| formula | space group | system | functional | remark | result | experimental value |
|---|---|---|---|---|---|---|
| Au2CuInSb | #156 | - | PW91 | - | density of states within about 0.2 eV of the Fermi level 0.353 states/eV per atom | - |
| BaCaMg2Zn2 | #38 | - | MACE-MPA-0 (machine-learned potential) | - | energy of formation -0.13 eV per atom | - |
| YNi2B2C | #139 | at 10 GPa | GGA-PBE | - | volume 10.4 Å³ per atom | - |
| Hg2SSe | #166 | - | GGA-PBEsol | - | density of states within about 0.2 eV of the Fermi level 0.484 states/eV per atom; mean Fermi velocity 5.589 10⁵ m/s | - |
| InGa3Se3S | #156 | (0001) in-plane biaxial strain of -1.6% | PBE+D3(BJ) | - | strain normal to the (0001) plane 1.048 % | - |
| Cs2SnPbCl6 | #123 | - | r2SCAN+D3(BJ) | - | mean electron mass 0.22 electron masses | - |
| pyrite-type RuTe2 | - | - | GGA-PBE | doubtful: the gap is so narrow that the bands may be crossed or inverted | calculated smallest direct gap 0.343 eV | - |
| TaIr2WO8 | #35 | - | DFT-LDA | - | volume 11.0 Å³ per atom | - |
| Zn5HgSe2Te4 | #156 | - | PET-MAD-S 1.6 (machine-learned potential) | - | bulk modulus 48 GPa | - |
| L21 Rh2FeSn | - | - | PET-OMat-S (machine-learned potential) | - | volume 15.3 Å³ per atom | - |
| Y2Sc5GaN8 | P4/mmm | +2% biaxial strain in the (001) plane | r²SCAN | - | calculated smallest direct gap 0.502 eV | - |
| KFe2S6 | #227 | - | PW91 | not the ground state | net moment 0.42 μB per atom | - |
| BaPbHf2O6 | #38 | - | GGA-PBEsol | doubtful; without LO-TO splitting | top optical phonon 747 cm⁻¹ | - |
| MgAl2O4 | #160 | (0001) in-plane biaxial strain of -1% | GGA-PBE | - | lattice constant a 5.690 Å; lattice constant c 14.27 Å; density 3.543 g/cm³; mean distance to the nearest neighbour 1.872 Å; shortest distance from O to its first shell of neighbours 1.822 Å; longest distance from O to its first shell of neighbours 2.055 Å | unstrained MgAl2O4 (spinel, Fd-3m): density 3.58 g/cm³ (transparent ceramic) |
| HfSiO4 | #3 | +3% shear, axes [001] and [010] | PET-OMat-S (machine-learned potential) | - | energy relative to the unstrained cell 0.866 meV/atom; shear stress 0.540 GPa | - |
| Hf6ZrN7 | #12 | (001) in-plane biaxial strain of +1.6% | r²SCAN | - | longest distance from Hf to its first shell of neighbours 2.298 Å; strain normal to the (001) plane -1.061 % | - |